Computed values

triclinic K2U3O8(TeO3)2 (space group No. 2)
functional: GW (G0W0 from r2SCAN)
computed minimum direct band gap: 4.18 eV
VBM quasiparticle weight Z: 0.74
renormalisation factor Z at the conduction-band minimum: 0.70
computed E_gap with SO coupling: 3.80 eV
computed direct band gap with SOC: 3.83 eV

tetragonal ThCo2Si2 (space group No. 139)
functional: r2SCAN + SOC
orbital moment of Si for c-axis magnetisation: -0.001 μB
Th orbital moment for magnetization along the a axis: -0.013 μB
Si orbital moment for magnetization along the a axis: -0.002 μB

monoclinic Ba(N3)2 (space group No. 11), substitutional Si impurity at the N site (SiN), site 2e at 0.35 0.25 0.89
functional: r2SCAN with HSE06 band edges
no. of unpaired e⁻ (charge +1): 0.00

trigonal InAlIrO6 (space group No. 163)
functional: r²SCAN
principal EFG component Vzz at the Ir site: 6.01 ×10²¹ V/m²
electric field gradient asymmetry η at the iridium nucleus: 0.04
unsigned quadrupole coupling constant (QCC) of Ir: 118 MHz
highest nuclear quadrupole resonance frequency of iridium: 59.3 MHz

hexagonal La3CuSiS7 (space group No. 173)
functional: r2SCAN + SOC
Sa (undoped, 900 K): -798 uV/K
thermoelectric power of the undoped crystal parallel to the c axis at 900 K: -1094 uV/K

monoclinic VPd2Pt8 (space group No. 12)
functional: r²SCAN
stiffness coefficient c46: 1.6 GPa

tetragonal CaYRhPt (space group No. 99)
functional: r²SCAN
principal EFG component Vzz at the Pt site: -4.72 ×10²¹ V/m²
electric field gradient asymmetry η at the platinum nucleus: 0.00

tetragonal FeAuI4 (space group No. 82), gold-197 Mössbauer spectra
functional: r2SCAN+rVV10
Mössbauer quadrupole splitting of gold: 0.01 mm/s
principal EFG component Vzz at the Au site: 0.092 ×10²¹ V/m²
electric field gradient asymmetry η at the gold nucleus: 0.00

orthorhombic Mg6IrCu5 (space group No. 65), iridium-193 Mössbauer spectra
functional: r²SCAN
Mössbauer quadrupole splitting of iridium: 0.59 mm/s
principal EFG component Vzz at the Ir site: 3.83 ×10²¹ V/m²
electric field gradient asymmetry η at the iridium nucleus: 0.01

triclinic Ta2Ni9Ir (space group No. 2), iridium-193 Mössbauer spectra
functional: r²SCAN
Mössbauer quadrupole splitting of iridium: 2.06 mm/s
principal EFG component Vzz at the Ir site: 13.3 ×10²¹ V/m²
electric field gradient asymmetry η at the iridium nucleus: 0.20

alpha-NaVO3, at 300 K
functional: r²SCAN
percent 4-phonon contribution to τ⁻¹ of heat-carrying phonons: 12
percentage contribution of tunneling to thermal conductivity: 23

orthorhombic CdAsP (space group No. 24)
functional: r²SCAN
single-axis rms displacement u_rms (Cd, 0 K): 0.046 angstrom
single-axis rms displacement u_rms (As, 0 K): 0.042 angstrom
single-axis rms displacement u_rms (P, 0 K): 0.050 angstrom

BaYAuS3 (space group Cmcm)
functional: r²SCAN
principal EFG component Vzz at the Au site: -14.0 ×10²¹ V/m²
electric field gradient asymmetry η at the gold nucleus: 0.76
unsigned quadrupole coupling constant (QCC) of Au: 185 MHz
highest nuclear quadrupole resonance frequency of gold: 101 MHz

Nb on AlSb(001)
functional: r2SCAN with HSE06 band edges
remark: this method failed a lab check: a barrier's change between two contacts on one III–V crystal; this method failed a lab check: a barrier's change between two nitrides or other such compounds on Si or Ge
Schottky barrier Φp: 0.56 eV

tetragonal RhAuAl2 (space group No. 123), gold-197 Mössbauer spectra
functional: r²SCAN
Mössbauer quadrupole splitting of gold: 0.31 mm/s
principal EFG component Vzz at the Au site: 2.97 ×10²¹ V/m²
electric field gradient asymmetry η at the gold nucleus: 0.00

triclinic ErMoO4Br (space group No. 2)
functional: r²SCAN
hole Fröhlich parameter αh: 7.19

monoclinic La2CuCoO6 (space group No. 14)
functional: r2SCAN+U
E_above_hull: 4 meV per atom
density: 7.04 g cm⁻³

orthorhombic La3IrIn (space group No. 65)
functional: r²SCAN
principal EFG component Vzz at the Ir site: -35.9 ×10²¹ V/m²
electric field gradient asymmetry η at the iridium nucleus: 0.81
unsigned quadrupole coupling constant (QCC) of Ir: 708 MHz
highest nuclear quadrupole resonance frequency of iridium: 390 MHz

La4As2P (space group Cmcm)
functional: r2SCAN+rVV10
principal EFG component Vzz at the As site: 1.36 ×10²¹ V/m²
electric field gradient asymmetry η at the arsenic nucleus: 0.05
unsigned quadrupole coupling constant (QCC) of As: 10.2 MHz
highest nuclear quadrupole resonance frequency of arsenic: 5.10 MHz
principal EFG component Vzz at the P site: 3.37 ×10²¹ V/m²
electric field gradient asymmetry η at the phosphorus nucleus: 0.41

tetragonal VNiIr2 (space group No. 123)
functional: r²SCAN
principal EFG component Vzz at the Ir site: 12.8 ×10²¹ V/m²
electric field gradient asymmetry η at the iridium nucleus: 0.06
unsigned quadrupole coupling constant (QCC) of Ir: 253 MHz
highest nuclear quadrupole resonance frequency of iridium: 127 MHz

C18H10F8 (space group P-1)
functional: r2SCAN+rVV10 shifted to the HSE06 gap
η_max of an ideal 0.5 μm thick solar cell (direct transitions only): 5.4 %

La4Rh6O19 (space group I23)
functional: HSE
max. abs. magnetic moment per Rh atom (within atomic spheres): 0.77 μB
max. abs. magnetic moment per O atom (within atomic spheres): 0.25 μB

R-Nb2O5 (space group C2/m), S on O's site, site 4i at 0.15 0 0.51, in the growth that favours it most
functional: r2SCAN with HSE06 band edges
remark: further charges may be stable
E_f(q = +4, EF = E_VBM): -9.14 eV
E_f(q = +3, EF = E_VBM): -5.57 eV
E_f(q = +2, EF = E_VBM): -3.49 eV
E_f(q = +1, EF = E_VBM): -0.52 eV
E_f(q = 0, EF = E_VBM): 1.67 eV

orthorhombic SrMnS2 (space group No. 63)
functional: r2SCAN + SOC
magnetocrystalline anisotropy coefficient: 0.040 MJ/m³